Relaxed structures from a DFT study of O on Sb's site at the Al core of the 90° Shockley partial in AlSb (F-43m)

They can include metastable forms and reference structures, such as a clean host or a free molecule. Learned potentials proposed many of the starting structures, and made any amorphous part.

The defect in the dipole's cell (Al288OSb287, charge +3), relaxed in r2SCAN:
576
Lattice="21.3824 -21.4636 0.0156 23.9224 21.4636 -0.0279 0 0 17.4789" pbc="T T T"
Sb 22.28 -18.34 0.021
Al 24.776 -17.432 0.036
Sb 24.647 -14.759 0.026
Sb 17.075 -14.743 0.017
Al 19.604 -13.849 0.022
Al 27.129 -13.818 0.022
Sb 11.958 -11.176 0.026
Sb 19.564 -11.167 0.012
Sb 27.1 -11.158 0.013
Al 22.09 -10.278 0.013
Sb 22.125 -7.599 0.004
Sb 29.627 -7.624 0.002
Al 32.135 -6.752 0.019
Al 9.39 -6.655 0.022
Al 24.649 -6.701 0.003
Sb 32.194 -4.077 0.017
Sb 9.319 -3.957 0.036
Al 4.179 -3.132 0.021
Al 1.26 0.453 0.02
Sb 38.597 3.088 0.014
Al 25.558 4.039 -0.012
Al 41.122 4.041 -0.003
Sb 33.326 6.649 0.034
Sb 25.686 6.714 -0.007
Sb 18.209 6.773 -0.005
Al 20.717 7.638 -0.007
Al 28.226 7.601 0.002
Al 35.871 7.574 0.005
Sb 20.731 10.296 -0.001
Sb 28.271 10.285 0
Al 15.729 11.121 0.022
Al 23.237 11.193 -0.007
Al 30.806 11.179 0.015
Sb 23.194 13.867 -0.009
Sb 30.788 13.873 0.001
Al 18.189 14.672 -0.013
Al 25.705 14.758 -0.009
Sb 25.587 17.436 -0.017
Al 20.552 18.312 -0.018
Sb 3.833 -0.458 0.085
Al 33.301 3.944 0.086
Sb 10.82 6.562 0.053
Sb 15.698 13.777 0.072
Al 34.716 -3.279 0.212
Al 8.673 0.442 0.16
Sb 8.586 3.129 0.151
Al 11.188 3.861 0.185
Al 15.151 0.758 0.276
Sb 35.249 -0.669 0.736
Al 12.78 1.202 1.255
O 12.442 3.104 1.333
Sb 37.896 -0.666 1.932
Al 14.042 3.94 1.852
Sb 13.335 -3.868 2.041
Al 13.258 -6.589 2.129
Al 15.975 -3.067 2.14
Sb 31.332 -0.502 2.121
Sb 23.896 -0.449 2.149
Al 26.461 0.463 2.097
Al 7.095 4.102 2.148
Al 9.475 7.619 2.102
Sb 18.506 -18.321 2.198
Al 21.021 -17.419 2.206
Sb 20.882 -14.747 2.203
Sb 28.37 -14.716 2.198
Al 15.757 -13.887 2.201
Al 23.391 -13.851 2.205
Sb 15.75 -11.181 2.191
Sb 23.347 -11.178 2.195
Sb 30.843 -11.195 2.169
Al 33.353 -10.35 2.175
Al 18.291 -10.281 2.198
Al 25.853 -10.276 2.196
Al 10.695 -10.237 2.213
Sb 33.339 -7.708 2.185
Sb 18.333 -7.59 2.194
Sb 25.881 -7.606 2.187
Sb 10.712 -7.516 2.203
Al 20.877 -6.706 2.19
Al 28.394 -6.726 2.181
Sb 5.488 -4.009 2.212
Sb 21.007 -4.024 2.184
Sb 28.49 -4.049 2.174
Al 38.262 -3.308 2.188
Al 31 -3.178 2.196
Al 23.552 -3.117 2.175
Sb 16.512 -0.441 2.224
Al 19.016 0.447 2.183
Al 42.815 0.477 2.153
Sb 4.648 3.113 2.198
Sb 19.279 3.118 2.165
Sb 26.826 3.126 2.161
Al 37.188 3.893 2.196
Al 21.797 4.031 2.176
Al 29.41 3.997 2.174
Sb 14.339 6.615 2.15
Sb 37.137 6.614 2.181
Sb 21.923 6.702 2.174
Sb 29.503 6.687 2.18
Al 16.88 7.518 2.172
Al 24.441 7.613 2.179
Al 32.06 7.56 2.228
Sb 16.933 10.193 2.198
Sb 24.483 10.29 2.179
Sb 32.093 10.271 2.2
Al 19.439 11.123 2.181
Al 27.006 11.187 2.183
Sb 19.418 13.799 2.185
Sb 26.98 13.87 2.179
Al 21.913 14.725 2.177
Al 29.504 14.772 2.187
Sb 21.801 17.403 2.167
Al 24.29 18.32 2.167
Sb 23.963 20.998 2.173
Al 35.835 -6.858 2.296
Al 8.006 -3.065 2.254
Al 5.096 0.454 2.276
Sb 34.536 3.035 2.322
Sb 35.796 -4.208 2.425
Sb 7.683 -0.396 2.465
Al 33.783 0.456 2.655
Sb 12.674 -0.172 3.767
Sb 15.341 3.128 4.125
Al 12.113 -2.852 4.191
Al 38.915 0.457 4.233
Sb 14.51 -7.516 4.336
Sb 27.575 -0.459 4.324
Sb 41.506 -0.461 4.276
Al 15.197 0.459 4.342
Al 30.085 0.459 4.252
Al 17.915 4.013 4.26
Al 25.571 4.032 4.35
Al 41.12 4.032 4.347
Sb 18.136 6.671 4.348
Sb 10.706 6.925 4.347
Al 13.253 7.644 4.345
Al 20.656 7.576 4.346
Al 20.552 18.333 4.344
Sb 22.279 -18.335 4.392
Al 24.775 -17.426 4.396
Sb 17.074 -14.752 4.38
Sb 24.635 -14.76 4.394
Al 19.604 -13.858 4.385
Al 27.124 -13.852 4.396
Sb 11.962 -11.186 4.388
Sb 19.569 -11.178 4.378
Sb 27.079 -11.194 4.383
Al 22.094 -10.287 4.38
Al 29.583 -10.332 4.358
Al 14.487 -10.233 4.367
Sb 29.578 -7.68 4.365
Sb 22.13 -7.609 4.371
Al 32.096 -6.891 4.37
Al 17.075 -6.662 4.375
Al 24.65 -6.706 4.371
Al 9.455 -6.546 4.389
Sb 32.088 -4.258 4.358
Sb 39.488 -4.105 4.4
Sb 17.172 -3.97 4.372
Sb 24.772 -4.031 4.359
Sb 9.482 -3.8 4.39
Al 4.146 -3.143 4.387
Al 19.763 -3.114 4.367
Al 27.295 -3.132 4.357
Sb 3.796 -0.467 4.408
Sb 20.131 -0.451 4.415
Al 1.264 0.46 4.373
Al 22.696 0.454 4.368
Sb 23.026 3.12 4.352
Sb 30.661 3.091 4.386
Sb 38.575 3.115 4.361
Sb 8.19 3.205 4.387
Sb 33.323 6.639 4.44
Sb 25.699 6.712 4.356
Al 28.239 7.611 4.36
Al 35.874 7.561 4.375
Sb 20.7 10.245 4.358
Sb 13.216 10.287 4.356
Sb 28.292 10.303 4.362
Al 15.735 11.11 4.388
Al 23.209 11.163 4.36
Al 30.83 11.218 4.375
Sb 15.716 13.755 4.438
Sb 23.175 13.84 4.36
Sb 30.843 13.93 4.364
Al 18.19 14.69 4.378
Al 25.685 14.739 4.36
Sb 25.564 17.416 4.354
Al 33.291 3.932 4.507
Al 34.509 -3.304 4.602
Al 8.794 0.618 4.747
Al 10.42 4.416 4.858
Sb 34.001 -0.683 5.141
Al 11.162 0.691 5.761
Sb 31.342 -0.674 6.304
Al 14.389 4.093 6.409
Sb 15.772 -11.148 6.548
Sb 18.347 -7.587 6.548
Al 13.243 -6.566 6.513
Sb 28.441 -4.102 6.55
Sb 21.018 -4.03 6.543
Sb 13.283 -3.828 6.463
Al 30.954 -3.305 6.532
Al 23.563 -3.124 6.548
Sb 37.909 -0.51 6.47
Al 26.437 0.473 6.534
Al 42.781 0.464 6.471
Sb 19.169 3.117 6.461
Sb 26.808 3.135 6.543
Sb 11.919 3.156 6.541
Al 21.73 4.013 6.5
Al 29.375 4.027 6.545
Sb 14.437 6.737 6.528
Sb 21.897 6.687 6.529
Al 16.951 7.593 6.542
Al 24.425 7.593 6.534
Sb 24.471 10.272 6.541
Al 19.472 11.137 6.547
Al 26.996 11.168 6.544
Sb 19.443 13.801 6.549
Sb 26.967 13.849 6.542
Al 21.925 14.744 6.543
Al 29.49 14.746 6.542
Sb 21.806 17.423 6.534
Al 24.296 18.335 6.538
Sb 23.961 21.013 6.522
Sb 18.48 -18.33 6.566
Al 21.001 -17.429 6.577
Sb 20.868 -14.755 6.577
Sb 28.357 -14.712 6.603
Al 23.38 -13.863 6.582
Al 15.803 -13.84 6.567
Sb 23.337 -11.19 6.571
Sb 30.827 -11.132 6.571
Al 18.312 -10.27 6.562
Al 25.843 -10.292 6.569
Al 33.352 -10.327 6.566
Al 10.696 -10.243 6.571
Sb 33.34 -7.679 6.576
Sb 25.863 -7.625 6.56
Sb 10.709 -7.523 6.564
Al 28.376 -6.766 6.555
Al 35.846 -6.847 6.632
Al 20.89 -6.707 6.556
Sb 5.467 -4.039 6.56
Al 38.226 -3.192 6.562
Al 7.98 -3.091 6.562
Al 15.908 -3.058 6.568
Sb 23.902 -0.458 6.554
Al 4.905 0.453 6.64
Al 18.811 0.459 6.57
Sb 4.594 3.124 6.59
Al 37.289 4.017 6.583
Al 7.045 4.096 6.631
Sb 29.49 6.709 6.554
Sb 37.198 6.702 6.558
Al 32.042 7.59 6.595
Al 9.445 7.694 6.586
Sb 16.967 10.248 6.574
Sb 32.086 10.291 6.566
Sb 35.811 -4.196 6.712
Sb 7.402 -0.466 6.731
Sb 16.185 -0.381 6.673
Sb 34.747 3.087 6.697
Al 35.475 0.5 7.017
Sb 11.265 -0.427 8.287
Al 11.829 -3.063 8.617
Al 39.159 0.448 8.605
Al 30.346 0.453 8.607
Al 14.491 -10.25 8.729
Sb 22.129 -7.603 8.749
Sb 14.522 -7.543 8.686
Al 17.085 -6.694 8.731
Sb 39.482 -4.126 8.722
Sb 17.203 -4.011 8.714
Sb 24.779 -4.027 8.739
Al 19.774 -3.129 8.724
Al 27.309 -3.127 8.735
Sb 20.098 -0.461 8.714
Sb 27.75 -0.464 8.654
Sb 41.666 -0.465 8.695
Al 22.648 0.46 8.71
Sb 22.981 3.124 8.691
Sb 30.692 3.109 8.703
Sb 15.574 3.277 8.652
Al 25.536 4.034 8.712
Al 41.131 4.043 8.743
Al 10.73 4.147 8.72
Al 18.105 4.071 8.692
Sb 18.189 6.726 8.726
Sb 25.675 6.708 8.725
Sb 10.722 6.787 8.726
Al 13.227 7.633 8.717
Al 20.698 7.61 8.723
Al 28.218 7.595 8.737
Al 35.873 7.574 8.741
Sb 13.222 10.273 8.723
Sb 20.723 10.276 8.735
Sb 28.263 10.278 8.735
Al 23.23 11.181 8.728
Sb 23.189 13.858 8.728
Sb 30.777 13.861 8.735
Al 18.192 14.677 8.726
Al 25.7 14.753 8.728
Sb 25.583 17.431 8.723
Al 20.553 18.316 8.723
Sb 22.26 -18.337 8.772
Al 24.751 -17.424 8.793
Sb 24.636 -14.753 8.774
Sb 17.079 -14.741 8.759
Al 19.609 -13.85 8.767
Al 27.117 -13.815 8.781
Sb 11.958 -11.177 8.759
Sb 19.568 -11.168 8.755
Sb 27.095 -11.155 8.761
Al 22.096 -10.282 8.759
Al 29.596 -10.262 8.764
Sb 29.623 -7.604 8.751
Al 32.139 -6.753 8.757
Al 9.379 -6.679 8.753
Al 24.655 -6.707 8.751
Sb 32.196 -4.077 8.756
Sb 9.296 -3.987 8.753
Al 4.173 -3.131 8.758
Al 1.23 0.456 8.778
Al 8.728 0.47 8.831
Sb 8.31 3.134 8.772
Sb 38.603 3.091 8.757
Al 33.303 3.942 8.825
Sb 33.327 6.647 8.772
Al 15.73 11.133 8.76
Al 30.799 11.169 8.752
Sb 15.698 13.787 8.809
Sb 3.784 -0.462 8.852
Al 15.131 0.68 8.925
Al 34.718 -3.278 8.95
Sb 35.251 -0.667 9.472
Al 12.647 0.71 10.259
Sb 37.896 -0.663 10.672
Sb 13.301 -3.915 10.768
Al 26.452 0.462 10.833
Al 14.407 4.191 10.849
Sb 18.515 -18.315 10.95
Sb 28.377 -14.723 10.947
Al 15.755 -13.88 10.939
Sb 15.744 -11.172 10.926
Sb 23.353 -11.182 10.945
Sb 30.838 -11.17 10.934
Al 10.69 -10.253 10.949
Al 18.289 -10.279 10.938
Al 33.354 -10.344 10.922
Sb 33.342 -7.703 10.925
Sb 18.326 -7.587 10.933
Sb 25.886 -7.613 10.936
Sb 10.701 -7.538 10.936
Al 20.872 -6.705 10.928
Al 28.4 -6.735 10.945
Al 13.251 -6.628 10.861
Sb 28.494 -4.057 10.924
Sb 5.494 -4.005 10.948
Sb 20.999 -4.021 10.922
Al 38.262 -3.305 10.928
Al 31.004 -3.182 10.937
Al 15.932 -3.113 10.883
Al 23.547 -3.116 10.913
Sb 31.337 -0.506 10.862
Sb 23.881 -0.447 10.885
Al 18.951 0.464 10.919
Al 42.805 0.48 10.904
Sb 19.275 3.122 10.881
Sb 26.813 3.126 10.888
Sb 11.957 3.219 10.866
Al 37.189 3.895 10.936
Al 21.799 4.029 10.894
Al 29.401 3.994 10.907
Al 7.075 4.087 10.935
Sb 37.136 6.616 10.92
Sb 21.92 6.7 10.908
Sb 29.496 6.682 10.916
Sb 14.463 6.819 10.915
Al 16.982 7.624 10.916
Al 24.438 7.611 10.913
Al 9.475 7.651 10.912
Sb 16.983 10.273 10.939
Sb 24.482 10.289 10.916
Sb 32.086 10.262 10.937
Al 19.482 11.167 10.921
Al 27.005 11.187 10.919
Sb 19.437 13.833 10.924
Sb 26.98 13.87 10.916
Al 21.93 14.743 10.916
Al 29.505 14.771 10.923
Sb 21.809 17.417 10.908
Al 24.298 18.33 10.91
Sb 23.949 21.004 10.931
Al 21.033 -17.416 10.97
Sb 20.886 -14.745 10.952
Al 23.397 -13.855 10.963
Al 25.861 -10.284 10.955
Al 35.837 -6.852 11.036
Al 8.022 -3.081 10.976
Sb 16.395 -0.457 10.982
Al 5.104 0.464 10.999
Sb 4.628 3.116 10.959
Al 32.055 7.553 10.965
Sb 7.727 -0.397 11.138
Sb 34.537 3.035 11.062
Sb 35.796 -4.203 11.165
Al 33.786 0.455 11.394
Sb 12.662 -0.43 12.732
Al 12.105 -3.068 13.01
Sb 41.498 -0.459 13.022
Al 30.084 0.458 12.987
Al 38.909 0.457 12.977
Sb 15.583 3.13 12.983
Sb 24.656 -14.763 13.149
Sb 17.07 -14.748 13.121
Al 19.601 -13.856 13.129
Sb 11.958 -11.189 13.129
Sb 19.566 -11.177 13.118
Sb 27.095 -11.211 13.138
Al 22.091 -10.286 13.122
Al 14.483 -10.234 13.109
Sb 29.587 -7.706 13.128
Sb 22.127 -7.608 13.108
Sb 14.501 -7.517 13.086
Al 32.097 -6.895 13.114
Al 17.066 -6.664 13.115
Al 24.648 -6.705 13.111
Al 9.442 -6.592 13.13
Sb 32.088 -4.261 13.1
Sb 39.489 -4.099 13.141
Sb 17.157 -3.968 13.117
Sb 24.771 -4.029 13.096
Sb 9.456 -3.857 13.132
Al 4.162 -3.138 13.129
Al 19.749 -3.113 13.103
Al 27.294 -3.129 13.097
Sb 3.817 -0.462 13.139
Sb 27.574 -0.457 13.058
Sb 20.085 -0.444 13.147
Al 1.278 0.467 13.113
Al 22.668 0.459 13.095
Sb 23.024 3.123 13.08
Sb 30.654 3.091 13.121
Sb 38.572 3.117 13.103
Al 18.088 4.029 13.074
Al 25.57 4.031 13.081
Al 41.116 4.035 13.09
Al 10.771 4.163 13.089
Sb 18.178 6.695 13.098
Sb 25.694 6.712 13.093
Sb 10.745 6.797 13.08
Al 20.688 7.593 13.096
Al 28.234 7.606 13.098
Al 35.87 7.559 13.114
Al 13.238 7.671 13.103
Sb 13.219 10.309 13.107
Sb 20.72 10.262 13.1
Sb 28.286 10.297 13.101
Al 15.741 11.123 13.132
Al 23.225 11.174 13.103
Al 30.823 11.204 13.114
Sb 23.186 13.85 13.1
Sb 30.829 13.912 13.103
Al 18.194 14.698 13.119
Al 25.696 14.747 13.1
Sb 25.576 17.424 13.094
Al 20.553 18.337 13.085
Sb 22.316 -18.327 13.156
Al 24.825 -17.427 13.189
Al 27.153 -13.874 13.158
Al 29.605 -10.366 13.151
Al 15.197 0.477 13.175
Sb 8.297 3.261 13.152
Al 33.285 3.93 13.245
Sb 33.319 6.636 13.179
Sb 15.719 13.766 13.179
Al 34.509 -3.307 13.344
Al 8.778 0.665 13.387
Sb 34.001 -0.685 13.881
Al 11.231 0.681 14.687
Sb 31.34 -0.673 15.042
Sb 37.903 -0.512 15.212
Al 42.785 0.464 15.21
Sb 11.991 3.177 15.218
Al 14.479 4.081 15.172
Sb 18.481 -18.33 15.305
Al 21.003 -17.431 15.319
Sb 20.87 -14.756 15.316
Al 23.382 -13.863 15.323
Al 15.798 -13.839 15.307
Sb 30.869 -11.259 15.336
Sb 23.336 -11.19 15.31
Sb 15.768 -11.147 15.291
Al 10.694 -10.25 15.316
Al 18.307 -10.269 15.299
Al 25.843 -10.293 15.307
Al 33.347 -10.328 15.312
Sb 33.336 -7.682 15.322
Sb 18.344 -7.586 15.286
Sb 25.863 -7.626 15.298
Sb 10.706 -7.532 15.314
Al 28.376 -6.765 15.297
Al 20.885 -6.704 15.29
Al 13.247 -6.598 15.291
Sb 28.44 -4.101 15.289
Sb 5.481 -4.029 15.306
Sb 21.015 -4.026 15.274
Sb 13.295 -3.873 15.286
Al 30.953 -3.304 15.272
Al 38.224 -3.194 15.304
Al 8.005 -3.104 15.314
Al 23.559 -3.119 15.281
Al 15.913 -3.044 15.323
Sb 23.898 -0.453 15.274
Al 4.959 0.471 15.342
Al 18.812 0.459 15.337
Al 26.432 0.48 15.261
Sb 19.273 3.111 15.265
Sb 26.803 3.14 15.28
Al 21.8 4.02 15.267
Al 29.371 4.028 15.283
Al 37.282 4.016 15.322
Sb 14.45 6.736 15.264
Sb 21.916 6.697 15.283
Sb 29.487 6.709 15.292
Sb 37.193 6.702 15.298
Al 9.548 7.526 15.348
Al 16.959 7.601 15.282
Al 24.439 7.602 15.281
Al 32.04 7.588 15.335
Sb 16.976 10.255 15.313
Sb 24.481 10.281 15.286
Sb 32.083 10.288 15.307
Al 19.48 11.144 15.286
Al 27.005 11.175 15.288
Sb 19.447 13.806 15.288
Sb 26.975 13.858 15.284
Al 21.93 14.749 15.283
Al 29.5 14.751 15.287
Sb 21.811 17.427 15.272
Al 24.302 18.336 15.276
Sb 23.97 21.014 15.257
Sb 28.413 -14.743 15.359
Al 35.844 -6.852 15.376
Sb 7.482 -0.455 15.436
Sb 4.737 3.143 15.365
Sb 34.741 3.086 15.436
Sb 35.809 -4.201 15.455
Sb 16.19 -0.367 15.485
Al 7.241 4.073 15.452
Al 35.471 0.499 15.759
Sb 11.189 -0.332 17.193
Al 39.158 0.446 17.343
Al 30.343 0.456 17.344
Al 11.843 -2.986 17.41
Sb 20.143 -0.466 17.449
Sb 27.744 -0.455 17.385
Sb 41.667 -0.469 17.43
Al 22.676 0.462 17.445
Sb 30.69 3.112 17.442
Sb 15.705 3.318 17.378
Al 14.493 -10.256 17.48
Al 29.612 -10.289 17.475
Sb 14.532 -7.554 17.453
Al 17.091 -6.693 17.474
Sb 39.481 -4.131 17.461
Sb 17.219 -4.013 17.455
Sb 24.775 -4.021 17.472
Al 19.787 -3.129 17.465
Al 27.304 -3.117 17.468
Sb 23.014 3.125 17.463
Al 18.191 4.139 17.455
Al 13.231 7.63 17.453
Sb 13.223 10.266 17.461
